First-principles data

[r2SCANh] La8PdTa6MoO32 in P1: volume = 14 Å³ per atom
[r2SCAN] Cr-Ir-Pt compound Cr2IrPt in Cmcm, orthorhombic: volume = 14 Å³ per atom
[r2SCANh] platinum technetium sulfide (Pt15TcS16) in C2/m, monoclinic: volume = 17 Å³ per atom
[r2SCAN+rVV10] calcium magnesium selenide (Ca3MgSe4) in Pm-3m, cubic: volume = 25 Å³ per atom
[r2SCAN+rVV10] CsRbSiTe3 in C2/m, monoclinic: volume = 42 Å³ per atom
[r2SCAN] cesium magnesium zinc telluride (Cs2MgZn2Te4) in Ibam, orthorhombic: volume = 36 Å³ per atom
[r2SCAN] Nd6Y6B5I49 in C2, monoclinic: volume = 58 Å³ per atom
[r2SCAN+rVV10] La3ZnGaSeS6 in P63, hexagonal: volume = 24 Å³ per atom